DFT results

Calculations on B trapped at a vacancy of N in WN (Pm-3m) (B next to 6 W) with DFT-r2SCAN yield a shortest boron-tungsten distance of 2.15 Å, a shortest distance from B to the ideal lattice position of a remaining W atom of 2.03 Å and a separation between the boron atom and the closest vacant nitrogen lattice site of 2.9 Å.